Calculations on the second transition state in the aqueous cleavage of the B-O bond of B(OH)2-OSi(OH)3 (a cluster model of borosilicate glass) by H3PO4 (1 further explicit water, etchant at 1 mol/L, associative path; at this point: B-O breaks and H transfer) with ωB97M-V/SMD//B3LYP-D4 yield a Wiberg bond order between the central B and the leaving O of 0.55, an IAO partial charge of the central B of 0.89 e and a leaving-oxygen IAO charge of -0.83 e.
With ωB97M-V/SMD//B3LYP-D4, we obtain for the first transition state in the aqueous cleavage of the B-O bond of BF2-OSi(OH)3 (a cluster model of borosilicate glass) by HF with H3PO4 (3 further explicit waters, etchant at 1 mol/L, its parts already together, associative path; at this point: B-F forms and 2 H transfers) a Wiberg bond order between the central B and the leaving O of 0.98, an IAO partial charge of the central B of 1.10 e, a leaving-oxygen IAO charge of -0.88 e and a Wiberg bond order (WBO) of the forming boron–fluorine bond of 0.21.